Crystal  Case  Method  Remark  (+1/0) charge transition level above the a-InGaZnO4 VBM [eV]
substitutional Mg on an Ga site with added H near the amorphous SiO2/amorphous InGaZnO4 interface  2.7 Å into the amorphous InGaZnO4 from interface 1  hybrid DFT (HSE06)  one site in one model; a metastable level; the glass itself may hold the carrier; this method missed its lab check  0.43